Calculated properties

PBEsol predicts that an antimony dopant on a silicon site neighboring a silicon monovacancy in 3C-carborundum (F-43m) (in the lowest form on its migration path) (remark: not checked against measurements) has a relaxation volume (charge +1, Fermi level at the valence band top) of -2.1 Å³ and a relaxation volume (charge +1, Fermi level at the conduction band bottom) of -2.7 Å³. rev-vdW-DF2 gives CNH2* → NH2* + C* on a mixed Mo/Si-terminated (110) surface of tetragonal-phase MoSi2 (remark: not checked against measurements) a reaction energy (each species adsorbed separately) of -0.25 eV. r²SCAN gives an extra Ni atom in amorphous Y2Si2O7 (charge 0, mean over cells) (remark: a learned potential made the glass) a Bader charge of Ni (at the start of migration) of 0.14 e, a net spin moment (at the start of migration) of 0.0 μB, a distance from Ni to its nearest atom (at the start of migration) of 1.88 Å and a strain energy of the glass (at the start of migration) of 3.55 eV. r²SCAN gives Al on Ga's site next to Be on Ga's site in beta-Ga2O3 (C2/m) (charge -1, on the Ga site with 6 O at 1.94 to 2.07 Å and the Ga site with 4 O at 1.84 to 1.87 Å) (remark: such values missed their lab check) an initial-state O 1s binding-energy shift from the perfect crystal (one atom 3.0 Å from the defect's centre) of -1.03 eV and an initial-state O 1s binding-energy shift from the perfect crystal (one atom 3.5 Å from the defect's centre) of -0.49 eV. r²SCAN gives Zr at the Ir/TaN coincidence phase boundary, (111) plane of Ir against the Ta-terminated (0001) plane of WC-type TaN (most stable site, one solute atom per 1.02 nm², matched at 16:13 surface cells, rotated by 13.9°, TaN strained by 2.7% and 2.7%) (remark: an idealized interface, with no sites tried inside the TaN) a shortest Zr-Ir distance from the solute of 2.73 Å, a Bader charge of the Zr solute of 1.80 e, a Hirshfeld magnetic moment of the Zr solute of 0.00 μB and a Voronoi volume of the Zr solute of 15.0 Å³. rev-vdW-DF2 gives the reaction Ni(dmap)2(g) + 2 SiH4(g) → NiSi2(s) + Hdmap(g) + CH3N(CH3)CH2C(CH3)O(g) + 4 H2(g) (Hdmap: 1-dimethylamino-2-propanol, dmap: 1-dimethylamino-2-propoxide) (remark: this method missed its lab check, putting depositions too far uphill) an electronic reaction energy of -1.32 eV, a reaction free energy with each gas at 1 bar (200 °C) of -3.62 eV, a reaction free energy with each gas at 1 bar (300 °C) of -4.06 eV and a reaction free energy with each gas at 1 bar (400 °C) of -4.50 eV. r2SCAN-D4//ωB97X-D3(BJ) predicts that gaseous Fe(chd)(CO)3⁺ (doublet, cation of: tricarbonyl(1,3-cyclohexadiene)iron) has an electronic energy of the quartet relative to the doublet of 1.19 eV. r2SCAN+rVV10 predicts that the reaction N-H* + Al(NMe2)3 → N-Al(NMe2)2* + HNMe2 (first ligand exchange) on β-Si3N4(0001) with 6.0 NH2 and 6.0 NH per nm² (1.50 nm² cell) (remark: charges from the smooth valence density) has a Bader charge of the reacting H atom at the transition state of 0.46 e and a Bader charge of the reacting Al atom at the transition state of 2.41 e. a mean-field microkinetic model on r2SCAN+rVV10//rev-vdW-DF2 (worse than guessing on published processes) predicts that thermal TiSi2 ALD with Ti(CH3)Cl3 in the first half-cycle and SiH3N(CH3)2 in the second, on the Si termination of C49-TiSi2(021) (a < c < b) (doses: 10 Pa for 2 s then 100 Pa for 10 s, with 5 s purges) (remark: this model missed its lab check; the model has no sink for the precursor's carbon, so any that stays limits growth; no growth of TiSi2, with solid SiC favoured; that may be false, as this functional puts deposition too far uphill) has a net Si growth per cycle (100 °C) of 0.00 atoms/nm² and a net Ti growth per cycle (100 °C) of 0.00 atoms/nm². HSE06 on r2SCAN geometries gives an O atom (bonded to 1 In, 1 Ga and 1 Zn; 3.18 Å from the defect) at an O vacancy holding two H (charge 0; as two H on metals; the missing O was bonded to 3 In and 1 Ga; nearest metals Ga at 1.9 Å, In at 2.3 Å, In at 2.4 Å, In at 2.8 Å and Zn at 3.3 Å) in low-density amorphous InGaZnO4 (5.53 g/cm³) (remark: such values missed their lab check; a learned potential made the glass; includes a lasting rearrangement of the glass) a quadrupole coupling C_Q of ¹⁷O of 4.36 MHz. r²SCAN predicts that an O atom (bonded to 1 In, 1 Ga and 1 Zn; 3.71 Å from the defect) at interstitial H (charge -1; as a hydroxyl; nearest metals Ga at 2.5 Å, Ga at 2.7 Å, In at 2.7 Å, In at 2.7 Å and Zn at 2.8 Å) in amorphous In-Ga-Zn-O (In:Ga:Zn = 1:4:1) (remark: not checked against measurements; a learned potential made the glass; metals trap two of the electrons, and in HSE06 such forms are almost never as stable as charge +1; includes a lasting rearrangement of the glass; without the cell's charged background, about 0.2 eV higher per unit of positive charge; with the core hole its sign may differ) has an initial-state O 1s binding-energy shift (relative to its element's mean in the defect-free film) of -0.17 eV and an initial-state O 1s binding-energy shift (relative to the same atom without the defect) of -0.10 eV. rev-vdW-DF2 predicts that an ordered monolayer of the carboxylic acid C9H18O2 (R-COOH → RCOO* + H*, R = octyl, H* on a surface anion) on bare MgO(100) (3.79 molecules per nm², 1 per cell) (remark: this kind of calculation missed its lab check; such changes were mostly too negative) has a change in work function on coating (the step in the vacuum level, with no band bending) of 0.87 eV.